Computed values

At the DFT (PBEsol) level, Se incorporated on the S sublattice in NaInS2 (R-3m) (1/14 substitution) shows a ΔE_sub of 0.28 eV. According to DFT (PBE), Li incorporated on the Ru sublattice in L21 TiRu2Al (1/16 substitution) (remark: doubtful: it includes the strain energy of another functional's geometry) has a ΔE_sub of 0.88 eV. At the PBE+D3(BJ) level, Cl incorporated on the S sublattice (site 2 of 2) in ordered HfS0.5Se0.5Te (Cm) (1/4 substitution) shows a ΔE_sub of 0.18 eV. At the DFT (PBE) level, Ge incorporated on the Si sublattice (next to 2 Ni, 1 Pd and 4 Pt) in Pt3Pd2Ni3Si4 (Pm) (1/8 substitution) shows a ΔE_sub of 0.77 eV. According to PBE+D3, Ge substituting for Ga (site 2 of 4) in InGa2N3 (P3m1) (1 in 12) (remark: doubtful: it includes the strain energy of another functional's geometry) has a ΔE_sub of 1.55 eV. At the r2SCAN meta-GGA level, Ni incorporated on the Ru sublattice (site 2 of 2) in NbRu3 (P4/mmm) (1-in-24 doping, with -1.6% equibiaxial strain parallel to (001)) shows a ΔE_sub of -0.32 eV. According to DFT-LDA, Cl incorporated on the Te sublattice in Sn3Se2Te (P-3m1) (1/4 substitution) (remark: doubtful) has a ΔE_sub of -0.34 eV. At the PBE+D3(BJ) level, N incorporated on the S sublattice (next to 3 W) in ordered W0.5Mo0.5S2 (P-6m2) (1/16 substitution) shows a ΔE_sub of 1.67 eV. According to SevenNet-0 (machine-learned potential), Hg substituting for Al in GaAlP2 (P3m1) (1 in 9) has a ΔE_sub of 1.79 eV. According to DFT (PBE), Sb substituting for Ti in a sheet of TiS2 (1 in 12) (remark: doubtful: it includes the strain energy of another functional's geometry) has a ΔE_sub of 3.90 eV. According to r2SCAN+rVV10, Sb incorporated on the Sn sublattice in ordered Sn0.1Si0.9 (R3m) (1/4 substitution) has a ΔE_sub of 0.40 eV. According to PW91, Sn substituting for As in Si3As4 (P-43m) (1 in 16) (remark: doubtful: it includes the strain energy of another functional's geometry) has a ΔE_sub of 0.94 eV. According to r2SCAN meta-GGA, N incorporated on the O sublattice (site 1 of 2) in Mg3TeO6 (magnesium orthotellurate) (R-3) (1/24 substitution) (remark: doubtful: it includes the strain energy of another functional's geometry) has a ΔE_sub of 5.37 eV. According to r2SCAN+D3(BJ), a substitutional Br dopant in Se (selenium) (P3_121) (1/27 substitution) (remark: doubtful: it includes the strain energy of another functional's geometry) has a ΔE_sub of 0.65 eV. At the PBE+D3(BJ) level, P substituting for Te (site 1 of 4) in WMoS2Te2 (P3m1) (1 in 12) shows a ΔE_sub of -0.09 eV. At the PBE+D3(BJ) level, Cl incorporated on the S sublattice in ordered PtS0.5Se1.5 (P3m1) (1/4 substitution) shows a ΔE_sub of 0.52 eV.